Computed values

r²SCAN on r²SCAN+rVV10 geometries run on MgAl₂O₄ with an amorphous structure, one Kr atom (remark: not checked against measurements; a learned potential made the glass; in some cells a lower path may be missing, or the top is approximate, as no saddle converged) finished: barrier to permeation (highest point of the easiest path through the glass, relative to the free gas, median over 5 cells) = 6.03 eV, barrier to diffusion (highest point of the easiest path through the glass, relative to the lowest site, median over 5 cells) = 4.02 eV
PBE0-D3(BJ) on r²SCAN+rVV10 geometries run on amorphous GeSe2, one H2 molecule (remark: not checked against measurements; a learned potential made the glass) finished: barrier to permeation (highest point of the easiest path through the glass, relative to the free gas, median over 5 cells) = 0.22 eV, barrier to diffusion (highest point of the easiest path through the glass, relative to the lowest site, median over 5 cells) = 0.37 eV